1. Na2MnO3 (C2/m): HSE06 hybrid DFT calculated band gap Eg 3.90 eV
2. LiInP2O7 (lithium indium pyrophosphate) (P21): HSE06 hybrid DFT calculated band gap Eg 6.18 eV